1. indium zirconium nitride InZrN (space group P4/nmm): r²SCAN magnetic moment 0.00 Bohr magnetons per atom
2. AgGaSn2Bi4 (space group P3m1): r²SCAN+rVV10 magnetic moment 0.00 Bohr magnetons per atom
3. NaCaAuHgAs2 (space group P21/m): r²SCAN magnetic moment 0.00 Bohr magnetons per atom
4. Be10Si3O16 (space group Pmn21): r²SCAN magnetic moment 0.00 Bohr magnetons per atom
5. sodium vanadium oxide Na7VO6 (space group Pna21): r²SCAN magnetic moment 0.00 Bohr magnetons per atom
6. Ir3Cu5 intermetallic (space group P4/mmm): r²SCAN magnetic moment 0.00 Bohr magnetons per atom
7. ordered Cs1.75K0.25TlMnBr2Cl4 (space group C2): r²SCAN+rVV10 magnetic moment 0.00 Bohr magnetons per atom
8. Cu2FeGaRh2O7 (space group R3m): r²SCAN+U+rVV10 (remark: the magnetic order is undecided) magnetic moment 0.00 Bohr magnetons per atom
9. cobalt oxide hydroxide (space group Pbcn): r²SCAN+rVV10 magnetic moment 0.00 Bohr magnetons per atom
10. scandium germanide ScGe3 (space group Cmmm): r²SCAN magnetic moment 0.00 Bohr magnetons per atom
11. GaBS3 (space group R-3c): r²SCAN magnetic moment 0.00 Bohr magnetons per atom
12. vanadium nickel boride VNiB (space group Cmcm): r²SCAN magnetic moment 0.00 Bohr magnetons per atom
13. scandium titanium oxide Sc2Ti2O7 (space group C2/m): r²SCAN magnetic moment 0.00 Bohr magnetons per atom
14. dicalcium stannide (space group P4/nmm): r²SCAN magnetic moment 0.00 Bohr magnetons per atom
15. CrVF8 (space group C2/m): r²SCAN+U+rVV10 magnetic moment 0.10 Bohr magnetons per atom
16. lithium molybdenum sulfide LiMoS2 (space group P-1): r²SCANh magnetic moment 0.00 Bohr magnetons per atom
17. aluminum vanadium nitride AlV8N9 (space group P63/mmc): r²SCAN magnetic moment 0.00 Bohr magnetons per atom
18. indium selenide In5Se6 (space group C2/m): r²SCAN+rVV10 magnetic moment 0.00 Bohr magnetons per atom
19. indium tungsten oxide In3WO6 (space group P4mm): r²SCAN magnetic moment 0.00 Bohr magnetons per atom
20. scandium gallium hafnium oxide ScGaHfO5 (space group P-1): r²SCAN+rVV10 magnetic moment 0.00 Bohr magnetons per atom
21. bismuth cobalt manganese oxide BiCoMn2O6 (space group Pc): r²SCAN+U+rVV10 magnetic moment 0.00 Bohr magnetons per atom
22. rhodium arsenide Rh2As (space group P4/nmm): r²SCAN magnetic moment 0.00 Bohr magnetons per atom
23. chromium tungsten fluoride CrWF7 (space group P-1): r²SCAN+U+rVV10 (remark: the magnetic order is undecided) magnetic moment 0.44 Bohr magnetons per atom
24. calcium magnesium phosphide CaMg2P2 (space group P-3m1): r²SCAN magnetic moment 0.00 Bohr magnetons per atom